Compound & Symmetry & System & Functional & Calculated widest gap near the Fermi level [eV] & Calculated gap between filled and empty levels [eV] \\
\hline
monoclinic NaAlSe$_{2}$ & No. 12 & neutral V$_{Al}$, supercell of 32 atoms & DFT-LDA & 1.423 & 0.234 \\